Calculated properties

PET-MAD-S 1.6 (machine-learned potential) predicts that HfMoAs4 (Cm) has a shear modulus (Hill average) of 65.07 GPa, a Young's modulus (Hill average) of 162.1 GPa, a Poisson's ratio (Hill average) of 0.245, a longitudinal speed of sound in a polycrystal of 4.747 km/s, a transverse speed of sound in a polycrystal of 2.757 km/s and an elastic Debye temperature of 344.0 K. PBE gives Cd8SeSTe6 (Cm) a volume of 33.5 Å³ per atom.